Q: What does HSE06 give for Bi3SbTe6 (space group P21/m, no. 11)?
A: The computed band gap is 0.9 eV.

Task: estimate the HSE06 result for SrO (space group R-3m, no. 166).
Answer: computed Eg (direct) 4.73 eV and computed Eg (with SOC) 4.62 eV
When SrO (Fm-3m) is measured, the band gap is 5.77 eV. When SrO (NaCl type, Fm-3m) is measured, the smallest direct gap is 5.79 eV (single crystal, 2 K, direct gap at X point).

Q: What does HSE06 give for CsBa3(CN2)(N3)F4 (space group Cmme, no. 67)?
A: The computed Eg (direct) is 4.00 eV.

Q: What does r2SCAN give for Cs2AgYCl6 (space group Fm-3m, no. 225)?
A: The ion-clamped dielectric constant (r²SCAN) is 3.03.

Q: What does r2SCAN+D4 give for VO2(IO3) (space group Pc, no. 7)?
A: The volume is 14 Å^3/atom.

Q: What does the study of a defect (r2SCAN, against HSE06's band edges) give for H(i) in WN2 (space group P6422, no. 181)?
A: The formation energy of the defect with the Fermi level at mid-gap, under growth conditions that favour it is -0.45 eV.

Task: estimate the r2SCAN+rVV10 result for a Sc3Nb3Os8Sn2(321) slab (space group Pm-3m, no. 221).
Answer: surface energy per unit area 3.0 J/m²

Task: estimate the G0W0 with spin-orbit coupling result for ordered Na0.75Li0.25AlTe2 (space group P-4, no. 81).
Answer: computed band gap 3.7 eV

Q: What does r2SCAN+rVV10 give for MoZn4In7Sn4Sb15Br (space group P1, no. 1)?
A: The bulk modulus B is 45 GPa.

Q: What does r2SCAN give for Ca2MnTiO6 (space group P21/c, no. 14)?
A: The volume is 11 Å^3/atom.

Task: estimate the r2SCAN result for NH4Cu2Mg2Br7 (space group Pc, no. 7).
Answer: density 3.51 g/cm³, formation energy ΔEcp relative to the most competing phases 45 meV per atom and atomization energy per atom 3.08 eV/atom

Q: What does r2SCAN give for Ta3Co3GaSiAs (space group C222)?
A: The volume is 15 Å^3/atom.

Task: estimate the GW (G0W0@r2SCAN) result for InAl2P3 (space group Cmc21, no. 36) (start: r²SCAN).
Answer: computed band gap 2.8 eV

Task: estimate the r2SCAN result for Ca6Sc4Mg19 (space group F-43m, no. 216).
Answer: volume 27 Å^3/atom

Q: What does r2SCAN+rVV10 give for Np2Te3 (space group Pnma, no. 62)?
A: The volume is 32 Å^3/atom.

Q: What does r2SCAN give for RhPtP (space group F-43m, no. 216)?
A: The volume is 15 Å^3/atom.

Task: estimate the r2SCAN+rVV10 result for PbSnP4N8 (space group Cm, no. 8).
Answer: density 4.82 g/cm³, formation energy ΔEcp relative to the most competing phases -2 meV per atom and atomization energy per atom 4.74 eV/atom

Task: estimate the HSE06+D3 result for Al2S3 (space group Cc, no. 9).
Answer: computed Eg (direct) 4.02 eV and density 2.42 g/cm³
Experiment gives Al2S3 (P61) a band gap of 4.1 eV. Experiment gives Al2S3 (wurtzite) a density of 2550 kg/m³, or 2.55 g/cm³.

Q: What does r2SCAN give for Fe2Co4IrPt8Al (space group P4/mmm, no. 123)?
A: The bulk modulus B is 227 GPa.

Q: What does HSE06 give for CuAlSiSe4 (space group I-4)?
A: The computed band gap is 3.1 eV.

Task: estimate the r2SCAN result for a KSc3Zr2S6(01-14) slab (space group P-3m1, no. 164).
Answer: work function φ 2.8 eV

Q: What does r2SCAN give for Hf4ZrC4 (space group I4/m, no. 87)?
A: The magnetic moment is 0.0 μB/atom.

Task: estimate the r2SCAN+rVV10 result for Cs2Y10Ta2O21 (space group P21/m, no. 11).
Answer: volume 15 Å^3/atom

Q: What does r2SCAN+rVV10 give for a CdIn4P4S(01-120) slab (space group R3m, no. 160)?
A: The semilocal EA is 4.25 eV and the ionization potential (semilocal DFT) is 5.31 eV.

Task: estimate the the study of adsorption in HSE06+D4 (starting from r2SCAN+rVV10's structures) result for the (010) surface of Ag2MoO4 (space group Pnma) (slab: large).
Answer: E_ads of CO (HSE06+D4) -0.84 eV, E_ads of H2O (HSE06+D4) -0.63 eV and E_ads(CO) − E_ads(H2O) (HSE06+D4) -0.21 eV

Task: estimate the r2SCAN result for Ni2AlSi3 (space group Pn-3m, no. 224).
Answer: shear modulus μ 86 GPa and modulus of elasticity in tension 220 GPa

Q: What does r2SCAN+rVV10 give for the (110) surface of Na2BaGeTe4 (space group I-42m)?
A: The surface energy per unit area is 0.3 J/m².

Q: What does r2SCAN give for Na2Hf8(CN2)5N8 (space group R-3m, no. 166)?
A: The volume is 12 Å^3/atom.

Task: estimate the B3LYP result for Cu12SnSi5O18 (space group P1, no. 1).
Answer: computed Eg (with SOC) 2.47 eV, density 4.34 g/cm³ and formation energy ΔEcp relative to the most competing phases 145 meV per atom

Q: What does r2SCANh give for Mg7Be8GaS16 (space group P2, no. 3)?
A: The computed Eg (with SOC) is 1.75 eV, the density is 2.36 g/cm³ and the formation energy ΔEcp relative to the most competing phases is 97 meV per atom.

Task: estimate the r2SCAN result for Ni3RhAs4Se4 (space group P1, no. 1).
Answer: volume 17 Å^3/atom

Q: What does r2SCAN+rVV10 give for Cs7SiAs7SeS14 (space group P1)?
A: The formation enthalpy is -0.8 eV/atom.